Calculations on W occupying a Co site at the coincidence-site-lattice Σ5 (310)[001] symmetric tilt boundary in fluorite CoSi2 (Co-site substitution at the loosest site, GB area per solute 0.89 nm²) with DFT-r2SCAN (remark: not checked against measurements; it has split into two defects; the solute relaxes over 1 Å off that site) yield a segregation energy from its most stable form, off the lattice sites beside an empty Co site, in bulk CoSi2 (negative if bound) of -2.57 eV.
Calculations on a Tc atom occupying a Ga lattice site in monoclinic IGZO in P2/m (Ga and Zn ordered in rows, charge +1, spin 3/2, about Cs symmetry, nucleus: Ga with 5 O at 1.86 to 2.21 Å, 3.41 Å from the atom with the most spin, mean of 2 alike) with r2SCAN on HSE06 geometries (remark: the isotropic part lacks core polarization; in a test radical the isotropic part was over 25% off the all-electron value) yield an isotropic ⁶⁹Ga hyperfine coupling a of 54.2 MHz and an axial ⁶⁹Ga hyperfine coupling b (A∥ = a + 2b) of 1.87 MHz.
Calculations on a surface Zr atom (bonded to 6 O, and to O of the adsorbate; 1.3 Å below the adsorbate-free surface's top heavy atom) beside reacted dicobalt hexacarbonyl tert-butylacetylene (rearranged) on hydroxylated monoclinic ZrO2(-111), with 4.5 bridging OH per nm² (coverage 0.75 per nm²) with PBEsol ΔSCF on r2SCAN+rVV10 geometries (remark: its lab check passed, but had no case like this; other products may be lower; less sure for a transition metal in a compound) yield a core-level Zr 3d5/2 binding-energy shift (relative to the substrate's own line) of 0.09 eV.
With harmonic transition-state theory on rev-vdW-DF2, we obtain for the reaction Rh(acac)(cod)* + O* → Rh(CH3C(O)CHC(CH2)O)(cod)* + OH* on Rh(211) (acac: acetylacetonate, cod: 1,5-cyclooctadiene) (remark: this method missed its lab check on barriers; the barrier may be too low, as DFT didn't follow the whole path; the barrier may be far too high, as the path may not begin at the reactant's lowest pose) a log10 of the forward rate constant in s⁻¹ (200 °C, per site at unit coverages) of 2.0, a log10 of the forward rate constant in s⁻¹ (300 °C, per site at unit coverages) of 3.8, a log10 of the forward rate constant in s⁻¹ (400 °C, per site at unit coverages) of 5.1 and a log10 of the backward rate constant in s⁻¹ (300 °C, per site at unit coverages) of -1.3.
With RPBE on r2SCAN geometries, we obtain for Be on Ti's site in Ti3SiC2 in P63/mmc (the lowest of the inequivalent sites) (remark: not checked against measurements) a solution energy (against bulk Be and bulk Ti) of 2.78 eV.
Calculations on wurtzite Al0.75Sc0.25N with Ti on 8.33% of the cation sites and C on 8.33% of the anion sites (fully relaxed, single Al32Sc12Ti4C4N44 SQS) with HSE06 on r2SCAN+rVV10 geometries (remark: this method missed its lab check) yield a theoretical band gap (counting any defect levels) of 3.44 eV.
With r2SCAN ΔSCF, we obtain for a lithium–vacancy defect pair (LiZn–VSe) in zinc blende ZnSe (charge -1, atom: Li with 3 Se at 2.47 Å, part of the defect) (remark: such values missed their lab check, which had only other elements) a core-level Li 1s binding-energy shift (relative to Li on Zn's site at charge -1) of 0.89 eV, an initial-state part of the Li 1s shift (relative to Li on Zn's site at charge -1) of 0.80 eV and a final-state (screening) part of the Li 1s shift (relative to Li on Zn's site at charge -1) of 0.09 eV.
With LAK on r2SCAN geometries, we obtain for an O atom (bonded to 1 In and 3 Zn; 3.51 Å from the defect) at an O vacancy (charge +2; the missing O was bonded to 2 In and 2 Zn; nearest metals Zn at 2.1 Å, In at 2.4 Å, Zn at 2.5 Å, In at 2.7 Å and In at 3.2 Å) in non-crystalline In-Zn oxide of metal composition In:Zn = 2:1 (remark: such values missed their lab check; a learned potential made the glass; the sign means little, as η is near 1) a quadrupole coupling C_Q of ¹⁷O of -2.14 MHz.
With ωB97M-V/SMD//B3LYP-D4, we obtain for the aqueous oxidation of the Si-Ge bond of SiH2(GeH3)-GeH3 (a cluster model of SiGe) by HO2⁻ (4 further explicit waters, etchant at 1 mol/L, multistep oxidation) (remark: this method missed its lab check; ωB97M-V's barriers for Ge and SiGe are far above those from measured etch rates) a Gibbs energy barrier at 25 °C (largest rise from the reactants or any minimum reached first) of 50.1 kJ/mol, a log10 of the Eyring rate per bond in s⁻¹ (25 °C, 1 mol/L of etchant) of 4.0 and a log10 of the second-order Eyring rate constant per bond in L mol⁻¹ s⁻¹ (25 °C, dilute limit) of 4.0.
With RPBE on r2SCAN geometries, we obtain for the manganese interstitial (Mn_i) in RhSi in Pnma (remark: not checked against measurements) a solution energy (against bulk Mn) of 2.48 eV.
With rev-vdW-DF2//r2SCAN+rVV10, we obtain for the ligand transfer F* + Si(CH3)4 → CH3* + SiF(CH3)3, which hands CH3 to a top Zr atom (originally bonded to 6 F) on ZrF4 in amorphous form (surface unit cell of 1.39 nm²) (remark: not checked against measurements; one site of one small amorphous model) an adsorption energy before reaction (negative if bound) of -0.38 eV, a reaction energy (from the separated reactants to the separated products) of 0.85 eV, a reaction energy (from the separated reactants to the adsorbed products, before desorption) of 0.07 eV and a desorption energy of the gaseous product of 0.78 eV.
With r2SCAN-D4/SMD//B3LYP-D4, we obtain for the reaction SiHF(SiH3)2 + NH2OH → SiHF(ONH2)(SiH3) + SiH4 in aqueous solution (1 molar in pure water, molecules treated as undissociated, explicit solvent omitted) (remark: checked against only a few measurements) a Gibbs energy of reaction at 25 °C of -94.7 kJ/mol.
Calculations on a Zn atom (bonded to 3 O; to 4 O without the defect; 2.69 Å from the defect) at an O vacancy (charge 0; the missing O was bonded to 2 Ga and 1 Zn; nearest metals Ga at 1.2 Å, Ga at 1.5 Å, Zn at 2.7 Å, Ga at 3.5 Å and Zn at 3.6 Å) in non-crystalline Ga-Zn oxide of metal composition Ga:Zn = 2:1 with HSE06 on r2SCAN geometries (remark: such values missed their lab check; a learned potential made the glass; includes a lasting rearrangement of the glass) yield a quadrupole coupling C_Q of ⁶⁷Zn of 50.2 MHz.
With PBEsol on HSE06+D3(BJ) geometries, we obtain for a Se vacancy with added 2 F (charge -1; spin moment 1 μB; 1.3 Å into the monolayer WSe2 from the interface; nearest its centre are F at 1.0 Å, F at 1.4 Å and W at 2.8 Å) in a stack of a-HfO2 on monolayer WSe2 (remark: atoms' shifts narrowly missed their lab check; one small model of the interface) an initial-state Se 3d binding-energy shift caused by the defect (one atom 3.7 Å from the defect's centre) of -0.16 eV, an initial-state O 1s binding-energy shift caused by the defect (one atom 4.1 Å from the defect's centre) of -0.29 eV, an initial-state O 1s binding-energy shift caused by the defect (one atom 4.2 Å from the defect's centre) of -0.33 eV, an initial-state W 4f binding-energy shift caused by the defect (one atom 4.5 Å from the defect's centre) of -0.07 eV, an initial-state Hf 4f binding-energy shift caused by the defect (one atom 4.7 Å from the defect's centre) of -0.14 eV and an initial-state O 1s binding-energy shift caused by the defect (one atom 5.1 Å from the defect's centre) of -0.70 eV.
Calculations on an N atom (bonded to 2 C and Si, and to Ta of the surface) of intact adsorbed SiMe3(NMe2) on a-Ta2O5 with OH coverage of 4.7 nm⁻² (surface coverage 0.79 nm⁻²) with r2SCAN on r2SCAN+rVV10 geometries (remark: one small patch, and a learned potential made the glass; the surface is metastable, as it has a lower form; at best metastable, as a reacted form is lower) yield a Bader charge of N (ground state) of -1.48 e, a Bader charge of N (with the core hole, counting its charge) of -1.31 e and an adsorbate's gain of Bader electrons with the core hole (which overstates the charge transfer) of 0.16.
With ωB97X-D3(BJ), we obtain for the product complex of the gas-phase Cl/acac exchange between Co(acac)2 and SiCl4, giving Co(acac)Cl + SiCl3OC(CH3)(CHC(CH3)(O)) (quartet; acac: acetylacetonate) a Co-O distance (bond that the reaction breaks) of 2.96 Å, a Co-O Mayer bond order (bond that the reaction breaks) of 0.00, a Si-Cl distance (bond that the reaction breaks) of 3.91 Å, a Si-Cl Mayer bond order (bond that the reaction breaks) of 0.03, a Co-Cl distance (bond that the reaction forms) of 2.22 Å and a Co-Cl Mayer bond order (bond that the reaction forms) of 0.77.
Calculations on the chromium interstitial (Cr_i) in zinc blende Ge0.5Si0.5 (ordered configuration, +1 charge state, 5 unpaired spins, carrier scattering excluded, defect density 1e20 cm⁻³) with PBEsol (partly with r2SCAN force constants) + T-matrix and Boltzmann transport (remark: the same calculation in r2SCAN missed its lab check on dopants that give free carriers; leaves out scattering by the defect's spin or reorientation; the real, disordered material conducts heat much less well) yield a mean phonon-defect scattering rate (0.5 THz) of 0.013 ns⁻¹, a mean phonon-defect scattering rate (1 THz) of 0.28 ns⁻¹, a mean phonon-defect scattering rate (1.5 THz) of 2.7 ns⁻¹, a mean phonon-defect scattering rate (2 THz) of 46 ns⁻¹, a mean phonon-defect scattering rate (3 THz) of 43 ns⁻¹ and a mean phonon-defect scattering rate (4 THz) of 54 ns⁻¹.
With PBE0-D3(BJ)//ωB97X-D3(BJ), we obtain for the gas-phase ion-pair formation e⁻ + WO2(NEt2)2 → WO(NEt2)2⁺ + O⁻ + e⁻ (remark: not checked against measurements) a thermochemical threshold energy at 0 K of 11.79 eV.
Calculations on a silicon–titanium defect pair (SiC–TiSi) in 4H-SiC (4H polytype, charge +1, spin 1/2, on the quasi-cubic site of C and the quasi-cubic site of Si, about C3v symmetry, nucleus: C with 4 Si at 1.97 to 2.00 Å and 1 Ti at 2.16 Å, 4.66 Å from the atom with the most spin) with DFT-HSE06 yield a principal ¹³C hyperfine value (smallest in size) of -0.25 MHz, a principal ¹³C hyperfine value (middle in size) of -0.25 MHz, a principal ¹³C hyperfine value (largest in size) of 9.03 MHz and a core-polarization part of the isotropic ¹³C hyperfine coupling of -2.38 MHz.
Calculations on a fluorine–hydrogen defect pair (F_O–H_i) in zircon-type ZrSiO4 (charge -1, spin 1/2, about C1 symmetry, nucleus: Zr with 7 O at 2.19 to 2.35 Å and 1 F at 2.30 Å, with the most spin) with PBEsol on HSE06 geometries (remark: hardly checked against measurements for such a metal; much of the isotropic part may be the PAW potential's error; the isotropic part is numerically unsure by about 3 MHz; the orbital term is left out, and may be large; the isotropic part lacks core polarization) yield an isotropic ⁹¹Zr hyperfine coupling a of 73.3 MHz.
With rev-vdW-DF2, we obtain for the band of the less bonded N-H stretch of hydrogen-bonded NH2 bonded to Hf and Si (one mode per cell) at the reacting site before the step N-H* + N-HfCl3* → (N)2HfCl2* + HCl (earlier: HfCl4 binds at N-H and loses Cl as HCl) on β-Si3N4(0001) covered with NH2 (6.0 nm⁻²) and NH (6.0 nm⁻²) (1.5 nm² supercell) (remark: such values missed their lab check in r2SCAN+rVV10) a harmonic wavenumber of 3364 cm-1.
With transition-state theory with Eckart tunneling on ωB97M-V//ωB97X-D3(BJ), we obtain for the gas-phase proton-transfer reaction Mo(OH)3F3 + H2O → Mo(OH)4F2 + HF (remark: this method missed its lab check on rates) a log10 of the rate constant in cm³ molecule⁻¹ s⁻¹ (100 °C, high-pressure limit) of -20.4, a log10 of the rate constant in cm³ molecule⁻¹ s⁻¹ (200 °C, high-pressure limit) of -19.1, a log10 of the rate constant in cm³ molecule⁻¹ s⁻¹ (300 °C, high-pressure limit) of -18.2 and a log10 of the rate constant in cm³ molecule⁻¹ s⁻¹ (400 °C, high-pressure limit) of -17.6.
With HSE06 on r2SCAN geometries, we obtain for a Ga atom (bonded to 5 O at 1.85 to 2.25 Å) in non-crystalline Ga-Zn oxide of metal composition Ga:Zn = 5:1 (quenched sample no. 5, free of defects) (remark: such values missed their lab check; a learned potential made the glass; the sign means little, as η is near 1) a quadrupole coupling C_Q of ⁷¹Ga of 20.6 MHz.
With optB88-vdW on rev-vdW-DF2 geometries, we obtain for an ordered monolayer of the amine C6H7N (R-NH2 → RNH2*, R = phenyl) on bare Cu(110) (3.72 molecules per nm², 1 per cell) (remark: not checked against measurements; a thicker slab binds a little more weakly) a reaction energy per molecule (from the uncoated surface and the gas, negative if favourable) of -1.19 eV.